reaction Mo((CH3)3CN)2(N(CH3)2)2(g) + 3 CH3CH(CH3)OH(g) → Mo(s) + 3 CH3C(CH3)O(g) + 4 CH3NCH2(g) + 4 CH4(g) | rev-vdW-DF2 (remark: this method missed its lab check, putting depositions too far uphill) | electronic reaction energy 4.11 eV | reaction free energy with each gas at 1 bar (200 °C) -1.96 eV | reaction free energy with each gas at 1 bar (300 °C) -3.06 eV | reaction free energy with each gas at 1 bar (400 °C) -4.16 eV
the reaction TaCp(CO)4(g) + Si2Cl6(g) + 11/2 H2(g) → TaSi2(s) + 5/2 C2H4(g) + 4 CO(g) + 6 HCl(g) | r2SCAN+rVV10//rev-vdW-DF2 (remark: this method missed its lab check, putting depositions too far uphill) | electronic reaction energy 7.12 eV | reaction free energy with each gas at 1 bar (200 °C) 3.30 eV | reaction free energy with each gas at 1 bar (300 °C) 2.49 eV | reaction free energy with each gas at 1 bar (400 °C) 1.70 eV
reaction TiF4(g) + 3/2 Si2Cl6(g) + 9/2 H2(g) → TiSi2(s) + SiF4(g) + 9 HCl(g) | RPBE//rev-vdW-DF2 (remark: this method missed its lab check, putting depositions too far uphill) | electronic reaction energy 5.51 eV | reaction free energy with each gas at 1 bar (200 °C) 3.48 eV | reaction free energy with each gas at 1 bar (300 °C) 3.07 eV | reaction free energy with each gas at 1 bar (400 °C) 2.65 eV
the reaction 2 Ni(CH2CHCH2)Cp(g) + 1/2 Si2Cl6(g) + 7/2 H2(g) → Ni2Si(s) + 2 CpH(g) + 2 CH3CHCH2(g) + 3 HCl(g) | rev-vdW-DF2 (remark: this method missed its lab check, putting depositions too far uphill) | electronic reaction energy -1.41 eV | reaction free energy with each gas at 1 bar (200 °C) -2.23 eV | reaction free energy with each gas at 1 bar (300 °C) -2.46 eV | reaction free energy with each gas at 1 bar (400 °C) -2.68 eV
net reaction RhF₆(g) + 3H₂(g) = Rh(s) + 6HF(g) | rev-vdW-DF2 (remark: this method missed its lab check, putting depositions too far uphill) | electronic reaction energy -7.29 eV | reaction free energy with each gas at 1 bar (200 °C) -8.49 eV | reaction free energy with each gas at 1 bar (300 °C) -8.82 eV | reaction free energy with each gas at 1 bar (400 °C) -9.14 eV
reaction 13/15 Al3Ta(s) + TaCl5(g) → 14/15 Ta2Al(s) + 5/6 [AlCl3]2(g) | RPBE//rev-vdW-DF2 (remark: this method missed its lab check, putting depositions too far uphill) | electronic reaction energy -1.46 eV | reaction free energy with each gas at 1 bar (200 °C) -1.38 eV | reaction free energy with each gas at 1 bar (300 °C) -1.37 eV | reaction free energy with each gas at 1 bar (400 °C) -1.36 eV
overall reaction IrF₆(g) + (5/2) SiH₃Cl(g) = IrSi(s) + (3/2) SiF₄(g) + (5/2) H₂(g) + (5/2) HCl(g) | r2SCAN+rVV10//rev-vdW-DF2 (remark: this method missed its lab check, putting depositions too far uphill) | electronic reaction energy -13.85 eV | reaction free energy with each gas at 1 bar (200 °C) -15.48 eV | reaction free energy with each gas at 1 bar (300 °C) -15.80 eV | reaction free energy with each gas at 1 bar (400 °C) -16.12 eV
reaction Ni(iPr-dad)2(g) + 2 SiH3CH3(g) → NiSi2(s) + iPr-dad(g) + 5/3 CH3CHCH2(g) + CH2CCH2(g) + 2 HCN(g) + 6 H2(g), iPr-dad: 1,4-diisopropyl-1,4-diazabutadiene | RPBE//rev-vdW-DF2 (remark: this method missed its lab check, putting depositions too far uphill) | electronic reaction energy 4.80 eV | reaction free energy with each gas at 1 bar (200 °C) -2.29 eV | reaction free energy with each gas at 1 bar (300 °C) -3.54 eV | reaction free energy with each gas at 1 bar (400 °C) -4.80 eV
reaction Co(acac)3(g) + 1/2 Si2H6(g) → CoSi(s) + 9/4 CH3CHCHC(CH3)O(g) + 15/4 CO(g) + 3 H2(g), acac: acetylacetonate | rev-vdW-DF2 (remark: this method missed its lab check, putting depositions too far uphill) | electronic reaction energy 5.05 eV | reaction free energy with each gas at 1 bar (200 °C) -1.24 eV | reaction free energy with each gas at 1 bar (300 °C) -2.38 eV | reaction free energy with each gas at 1 bar (400 °C) -3.53 eV
reaction 3 Rh(acac)3(g) + 4 SiH4(g) → Rh3Si4(s) + 9 CH3CCH(g) + 63/8 CH2CO(g) + 9/4 CO2(g) + 8 H2(g) + 45/8 H2O(g), acac: acetylacetonate | rev-vdW-DF2 (remark: this method missed its lab check, putting depositions too far uphill) | electronic reaction energy 22.58 eV | reaction free energy with each gas at 1 bar (200 °C) 0.66 eV | reaction free energy with each gas at 1 bar (300 °C) -3.41 eV | reaction free energy with each gas at 1 bar (400 °C) -7.47 eV
reaction Cu(dmap)2(g) + H2(g) → Cu(s) + 2 Hdmap(g), Hdmap: 1-dimethylamino-2-propanol, dmap: 1-dimethylamino-2-propoxide | r2SCAN+rVV10//rev-vdW-DF2 (remark: this method missed its lab check, putting depositions too far uphill) | electronic reaction energy -1.37 eV | reaction free energy with each gas at 1 bar (200 °C) -1.50 eV | reaction free energy with each gas at 1 bar (300 °C) -1.57 eV | reaction free energy with each gas at 1 bar (400 °C) -1.63 eV
the reaction TiBr4(g) + 7/4 N2H4(g) → TiN(s) + 3/4 N2(g) + 4 HBr(g) + NH3(g) | rev-vdW-DF2 (remark: this method missed its lab check, putting depositions too far uphill) | electronic reaction energy -0.14 eV | reaction free energy with each gas at 1 bar (200 °C) -2.53 eV | reaction free energy with each gas at 1 bar (300 °C) -2.91 eV | reaction free energy with each gas at 1 bar (400 °C) -3.29 eV
reaction of WO₂Cl₂(g) with 5 SiH₄(g) to give WSi₂(s), SiCl₂(g), 2 SiO(g) and 10 H₂(g) | r2SCAN+rVV10//rev-vdW-DF2 (remark: this method missed its lab check, putting depositions too far uphill) | electronic reaction energy 2.80 eV | reaction free energy with each gas at 1 bar (200 °C) -1.46 eV | reaction free energy with each gas at 1 bar (300 °C) -2.26 eV | reaction free energy with each gas at 1 bar (400 °C) -3.08 eV
the reaction Ir(EtCp)(cod)(g) + 9/2 CH3CH2OH(g) → Ir(s) + 9/2 CH3CHO(g) + 15/2 C2H4(g), cod: 1,5-cyclooctadiene | r2SCAN+rVV10//rev-vdW-DF2 (remark: this method missed its lab check, putting depositions too far uphill) | electronic reaction energy 6.97 eV | reaction free energy with each gas at 1 bar (200 °C) 0.53 eV | reaction free energy with each gas at 1 bar (300 °C) -0.63 eV | reaction free energy with each gas at 1 bar (400 °C) -1.78 eV
reaction 13/3 TiSi2(s) + Ti(CH3CH(CH3)O)4(g) → 2 SiO2(s) + 20/3 SiC(s) + 16/3 TiC(s) + 14 H2(g) | rev-vdW-DF2 (remark: this method missed its lab check, putting depositions too far uphill) | electronic reaction energy -6.44 eV | reaction free energy with each gas at 1 bar (200 °C) -15.76 eV | reaction free energy with each gas at 1 bar (300 °C) -17.06 eV | reaction free energy with each gas at 1 bar (400 °C) -18.38 eV
the reaction Ru(acac)2(CO)2(g) + 6 (CH3)2NNH2(g) → Ru(s) + 6 CH3NCH2(g) + 6 HCN(g) + 6 CO(g) + 13 H2(g), acac: acetylacetonate | RPBE//rev-vdW-DF2 (remark: this method missed its lab check, putting depositions too far uphill) | electronic reaction energy 15.49 eV | reaction free energy with each gas at 1 bar (200 °C) -5.10 eV | reaction free energy with each gas at 1 bar (300 °C) -8.56 eV | reaction free energy with each gas at 1 bar (400 °C) -12.04 eV
the reaction 31 Ni(CH2CHCH2)Cp(g) + 12 SiCl4(g) + 55 H2(g) → Ni31Si12(s) + 31 CpH(g) + 31 CH3CHCH2(g) + 48 HCl(g) | r2SCAN+rVV10//rev-vdW-DF2 (remark: this method missed its lab check, putting depositions too far uphill) | electronic reaction energy -12.85 eV | reaction free energy with each gas at 1 bar (200 °C) -23.88 eV | reaction free energy with each gas at 1 bar (300 °C) -27.22 eV | reaction free energy with each gas at 1 bar (400 °C) -30.32 eV
the reaction 3 Mo(PF3)6(g) + 2 SiHCl3(g) → Mo3Si(s) + SiCl4(g) + 18 PF3(g) + 2 HCl(g) | RPBE//rev-vdW-DF2 (remark: this method missed its lab check, putting depositions too far uphill) | electronic reaction energy 5.83 eV | reaction free energy with each gas at 1 bar (200 °C) -7.89 eV | reaction free energy with each gas at 1 bar (300 °C) -10.47 eV | reaction free energy with each gas at 1 bar (400 °C) -13.00 eV
reaction 11/6 TiSi2(s) + Ti(N(CH3)2)2Cl2(g) → 11/3 SiC(s) + 1/3 TiC(s) + 2 TiN(s) + 1/2 TiCl4(g) + 6 H2(g) | RPBE//rev-vdW-DF2 (remark: this method missed its lab check, putting depositions too far uphill) | electronic reaction energy -1.67 eV | reaction free energy with each gas at 1 bar (200 °C) -5.54 eV | reaction free energy with each gas at 1 bar (300 °C) -6.07 eV | reaction free energy with each gas at 1 bar (400 °C) -6.61 eV
the reaction 3/2 RhSi(s) + SiH2I2(g) → 1/2 Rh3Si4(s) + 1/2 SiI4(g) + H2(g) | rev-vdW-DF2 (remark: not checked against measurements) | electronic reaction energy -0.13 eV | reaction free energy with each gas at 1 bar (200 °C) -0.30 eV | reaction free energy with each gas at 1 bar (300 °C) -0.33 eV | reaction free energy with each gas at 1 bar (400 °C) -0.36 eV
reaction Ru(EtCp)2(g) + SiHCl3(g) → RuSi(s) + 2 cyclo[C(CHCH3)CHCHCHCH](g) + 3 HCl(g) | optB88-vdW//rev-vdW-DF2 (remark: this method missed its lab check, putting depositions too far uphill) | electronic reaction energy 3.67 eV | reaction free energy with each gas at 1 bar (200 °C) 1.06 eV | reaction free energy with each gas at 1 bar (300 °C) 0.58 eV | reaction free energy with each gas at 1 bar (400 °C) 0.11 eV
reaction 5 MoO2Cl2(g) + 22 SiHCl3(g) → Mo5Si3(s) + 19 SiCl4(g) + H2(g) + 10 H2O(g) | rev-vdW-DF2 (remark: this method missed its lab check, putting depositions too far uphill) | electronic reaction energy -7.88 eV | reaction free energy with each gas at 1 bar (200 °C) -6.36 eV | reaction free energy with each gas at 1 bar (300 °C) -6.33 eV | reaction free energy with each gas at 1 bar (400 °C) -6.29 eV
reaction Rh(C2H4)2Cp(g) + 3/2 Al(CH3)2Cl(g) → RhAl(s) + 1/2 AlCl3(g) + CpH(g) + 2 C2H4(g) + 3/2 C2H2(g) + 5/2 H2(g) | RPBE//rev-vdW-DF2 (remark: this method missed its lab check, putting depositions too far uphill) | electronic reaction energy 2.85 eV | reaction free energy with each gas at 1 bar (200 °C) -0.72 eV | reaction free energy with each gas at 1 bar (300 °C) -1.34 eV | reaction free energy with each gas at 1 bar (400 °C) -1.95 eV
reaction Al3Sc(s) + AlI3(g) → ScI3(s) + 4 Al(s) | RPBE//rev-vdW-DF2 (remark: this method missed its lab check, putting depositions too far uphill) | electronic reaction energy -0.49 eV | reaction free energy with each gas at 1 bar (200 °C) 0.37 eV | reaction free energy with each gas at 1 bar (300 °C) 0.53 eV | reaction free energy with each gas at 1 bar (400 °C) 0.69 eV
reaction 2 Co(iPr-amd)2(g) + 9 Al(N(CH3)2)3(g) → Co2Al9(s) + 17 CH3CHCH2(g) + 35 HCN(g) + 93/2 H2(g), iPr-amd: N,N'-diisopropylacetamidinate | r2SCAN+rVV10//rev-vdW-DF2 (remark: this method missed its lab check, putting depositions too far uphill) | electronic reaction energy 91.59 eV | reaction free energy with each gas at 1 bar (200 °C) 17.00 eV | reaction free energy with each gas at 1 bar (300 °C) 4.27 eV | reaction free energy with each gas at 1 bar (400 °C) -8.53 eV
reaction CoCp(CO)2(g) + 2 Al(C2H5)3(g) → CoAl(s) + Al(C2H5)2Cp(g) + 2 C2H4(g) + 2 C2H6(g) + 2 CO(g) | rev-vdW-DF2 (remark: this method missed its lab check, putting depositions too far uphill) | electronic reaction energy 0.49 eV | reaction free energy with each gas at 1 bar (200 °C) -2.09 eV | reaction free energy with each gas at 1 bar (300 °C) -2.59 eV | reaction free energy with each gas at 1 bar (400 °C) -3.08 eV
reaction Ti(N(CH3)2)3Cp(g) + 4 Al(CH3)3(g) + 9/2 H2(g) → Al3Ti(s) + AlCp(g) + 3 CH3NCH2(g) + 12 CH4(g) | optB88-vdW//rev-vdW-DF2 (remark: this method missed its lab check, putting depositions too far uphill) | electronic reaction energy -2.21 eV | reaction free energy with each gas at 1 bar (200 °C) -4.95 eV | reaction free energy with each gas at 1 bar (300 °C) -5.62 eV | reaction free energy with each gas at 1 bar (400 °C) -6.24 eV
reaction 3 Al(CH3CH(CH2)CH3)3(g) + Cu(P(CH3)3)(acac)(g) → CuAl2(s) + Al(CH3CH(CH2)CH3)2(acac)(g) + 7 CH3C(CH2)CH3(g) + P(CH3)3(g) + 7/2 H2(g), acac: acetylacetonate | rev-vdW-DF2 (remark: this method missed its lab check, putting depositions too far uphill) | electronic reaction energy 2.03 eV | reaction free energy with each gas at 1 bar (200 °C) -4.77 eV | reaction free energy with each gas at 1 bar (300 °C) -5.97 eV | reaction free energy with each gas at 1 bar (400 °C) -7.17 eV
reaction 3 CoSi(s) + CoCp(CO)2(g) → 2 Co2Si(s) + SiO2(s) + 23/4 C(s) + 5/4 CH4(g) | optB88-vdW//rev-vdW-DF2 (remark: this method missed its lab check, putting depositions too far uphill) | electronic reaction energy -7.50 eV | reaction free energy with each gas at 1 bar (200 °C) -7.05 eV | reaction free energy with each gas at 1 bar (300 °C) -6.96 eV | reaction free energy with each gas at 1 bar (400 °C) -6.86 eV
reaction 4 Al(C2H5)3(g) + TiCl4(g) → Ti(s) + 4 Al(C2H5)2Cl(g) + 4 C2H4(g) + 2 H2(g) | rev-vdW-DF2 (remark: this method missed its lab check, putting depositions too far uphill) | electronic reaction energy 3.51 eV | reaction free energy with each gas at 1 bar (200 °C) -0.30 eV | reaction free energy with each gas at 1 bar (300 °C) -0.99 eV | reaction free energy with each gas at 1 bar (400 °C) -1.66 eV
reaction 7/12 TaSi2(s) + SiH3N(CH3)2(g) → 1/4 Si3N4(s) + 17/12 SiC(s) + 7/12 TaC(s) + 9/2 H2(g) | RPBE//rev-vdW-DF2 (remark: not checked against measurements) | electronic reaction energy -0.68 eV | reaction free energy with each gas at 1 bar (200 °C) -2.96 eV | reaction free energy with each gas at 1 bar (300 °C) -3.29 eV | reaction free energy with each gas at 1 bar (400 °C) -3.63 eV
the reaction 1/4 TiSi2(s) + Ti(CH3)Cl3(g) → 1/2 SiC(s) + 1/2 TiC(s) + 3/4 TiCl4(g) + 3/2 H2(g) | RPBE//rev-vdW-DF2 (remark: this method missed its lab check, putting depositions too far uphill) | electronic reaction energy 0.02 eV | reaction free energy with each gas at 1 bar (200 °C) -0.71 eV | reaction free energy with each gas at 1 bar (300 °C) -0.81 eV | reaction free energy with each gas at 1 bar (400 °C) -0.91 eV